At the r2SCAN+rVV10 with HSE06 band edges level, Ti substituting for Hf (Ti(Hf)) in CdI2-type HfS2 (under the most favourable growth conditions for the dopant, Δμ_Ti = -3.15 eV and Δμ_Hf = -4 eV relative to the elemental phases) (remark: not checked against measurements) shows a formation energy E_f of the defect with charge +2 for a Fermi level at the top of the valence band of 0.98 eV, a formation energy E_f of the defect with charge 0 for a Fermi level at the top of the valence band of 0.17 eV, a formation energy E_f of the defect with charge -1 for a Fermi level at the top of the valence band of 1.71 eV and a midgap formation energy of 0.17 eV.